| compound | system | theory | remark | minimum pseudocubic lattice parameter [angstrom] | intermediate pseudocubic lattice parameter [angstrom] | largest of the three pseudocubic cell lengths [angstrom] |
|---|---|---|---|---|---|---|
| centrosymmetric orthorhombic (Pbcn) Hf0.75Zr0.25O2 with Gd dopants on 6.25% of the metal sites and dopant-compensating vacancies on 1.56% of the O sites | zero stress, one Hf23Zr7Gd2O63 special quasirandom structure (SQS) | r²SCAN | not checked against measurements | 4.971 | 5.243 | 5.738 |
| Sr-doped polar orthorhombic Hf0.5Zr0.5O2 (Pca2₁) with Sr on 3.12% of cation sites and charge-compensating vacancies on 1.56% of O sites | film constrained in plane to the (111) net of the polar phase, biaxially strained by -3%, own lowest-energy orientation, alloy modeled by one Zr16Hf15SrO63 SQS | r²SCAN | not checked against measurements | 5.022 | 5.045 | 5.209 |
| substoichiometric polar Pca2_1 ZrO2 with uncompensated oxygen vacancies occupying 3.12% of the O sublattice | in-plane lattice fixed to that of the (001)-oriented polar phase under -2% biaxial strain, own lowest-energy orientation, Zr32O62 supercell | LDA | not checked against measurements | 4.917 | 5.108 | 5.225 |
| antipolar o-HfO2 (Pbca) with 6.25% La cation substitution compensated by 1.56% vacancies on the O sublattice | film constrained in plane to the (001) net of the polar phase, biaxially strained by 0%, own lowest-energy orientation, alloy modeled by one Hf30La2O63 SQS | LDA | not checked against measurements | 5.003 | 5.033 | 5.211 |
| antipolar Pbca-ZrO2 with 3.12% of the host cations replaced by silicon and 3.12% by tin | zero stress, one Zr30SiSnO64 special quasirandom structure (SQS) | PBEsol | not checked against measurements | 5.012 | 5.070 | 5.229 |
| Y-doped polar orthorhombic ZrO2 (Pca2₁) with Y on 12.5% of cation sites and charge-compensating vacancies on 3.12% of O sites | film constrained in plane to the (111) net of the polar phase, biaxially strained by 0%, own lowest-energy orientation, alloy modeled by one Zr28Y4O62 SQS | r²SCAN | not checked against measurements | 5.118 | 5.173 | 5.294 |
| Ga-doped polar orthorhombic Hf0.5Zr0.5O2 (Pca2₁) with Ga on 12.5% of cation sites and charge-compensating vacancies on 3.12% of O sites | film constrained in plane to the (111) net of the polar phase, biaxially strained by +2%, own lowest-energy orientation, alloy modeled by one Hf14Zr14Ga4O62 SQS | LDA | not checked against measurements; the best-oriented polar phase is strongly distorted | 5.003 | 5.063 | 5.215 |
| monoclinic P21/c HfO2 co-doped with Ba (3.12%) and Ta (6.25%) on the cation sublattice | zero stress, one Hf29Ta2BaO64 special quasirandom structure (SQS) | r2SCAN+rVV10 | not checked against measurements | 5.107 | 5.201 | 5.260 |